Simulation summary

When Ge on As's site in Al8SbAs7 in F-43m (an ordered alloy, on the 24g site with 4 Al neighbours at a mean 2.47 Å) is calculated with hybrid DFT (HSE06) (remark: this charge state isn't settled), the distance between Ge and its nearest neighbor Al in the +1 charge state is 2.47 angstrom and the Ge off-site displacement, q = +1 is 0.21 angstrom.
We ran DD-RSH-CAM on a germanium substitutional on antimony in tetragonal ordered AlSb0.5As0.5 in P-4m2, tetragonal (alloy with ordered site occupancies) and found that its distance between Ge and its nearest neighbor Al in the 0 charge state is 2.47 angstrom, its Ge off-site displacement, q = 0 is 0.09 angstrom, its distance between Ge and its nearest neighbor Al in the -1 charge state is 2.45 angstrom and its Ge off-site displacement, q = -1 is 0.00 angstrom.